formula, system, theory, remark, activation barrier from the adsorbed reactant [eV], reverse activation barrier from the separately adsorbed products [eV]
CH3CH2OH* → CH2CH2OH* + H* on acac-precovered Ru(0001) (2.5 acac/nm²), "1.59 nm² cell, acac: acetylacetonate", r2SCAN+rVV10//rev-vdW-DF2, the same calculation in rev-vdW-DF2 missed its lab check on clean surfaces' barriers, 0.72, 0.34